Simulation summary

Crystal  System  Theory  Remark  Common logarithm of the fraction of sites occupied by the intact molecule at equilibrium at 250 °C, disregarding reactions
bare Cu(111)  dimethylbis(methylcyclopentadienyl)hafnium adsorbed on a full inhibitor layer of aniline (bound by aniline → C6H6N* + ½ H2; 5.4 per nm²), less one molecule per cell,, 1.48 nm² cell, gas at 10 Pa  transition-state theory on r2SCAN+rVV10  not checked against measurements; with estimated vibrations  -8.8
clean (0001) surface of ruthenium  bis(acetylacetonato)dicarbonylruthenium adsorbed on a full inhibitor layer of acetylacetone (enol) (bound by Hacac → C5H7O2* + ½ H2; 2.5 per nm²), less one molecule per cell,, 1.57 nm² surface unit cell, gas-phase pressure of 10 Pa  transition-state theory on rev-vdW-DF2//r2SCAN+rVV10  not checked against measurements; with estimated vibrations  -2.8